Computed values

ScGa₂PO₇ (space group Cm, no. 8)
functional: SCAN
calculated band gap: 4.7 eV

Co₄HfNbSi₄ (space group Cmmm, no. 65), +1.6% equibiaxial strain in (010)
functional: DFT (LDA)
calculated band gap: 0.0 eV

GaAlN₂ (space group Pmn2₁, no. 31), +3% equibiaxial strain in (100)
functional: PBE0@PBE
calculated band gap: 4.3 eV

LiYTe₂ (space group R3̄m, no. 166), cell parameters taken from LiSbTe₂
functional: DFT-PBEsol
calculated band gap: 0.7 eV

tungsten(VI) oxide (WO₃) (space group Cmcm, no. 63), -3% [100] uniaxial strain, lateral dimensions fixed
functional: HSE06@PBE
calculated band gap: 2.9 eV
measured: unstrained WO3 (P21/c): band gap 2.8 eV (approximate)

In₂GeSiO₇ (space group Cm, no. 8), (010) biaxial strain, ε∥ = +2%, ε⊥ = 0
functional: HSE06@PBE
calculated band gap: 3.9 eV

NiSc (space group Pm3̄m, no. 221), -1.5% equibiaxial strain in (001)
functional: WC
calculated band gap: 0.0 eV

CdHgSn₂S₄ (space group P3m1, no. 156)
functional: DFT-PBE
calculated band gap: 0.0 eV